Calculated properties

r²SCAN, against HSE06's band edges gives Ni(Cu) in K4Cu2Te2S [C2/c, monoclinic] a defect's donor level, below the conduction-band bottom of 2.21 eV, a defect's acceptor level, above the valence-band top of 2.17 eV, a defect's deepest level, from the nearer band edge of 0.66 eV, a peak of the defect's emission of 1.77 eV and a defect's classical barrier to capture of 1.94 eV.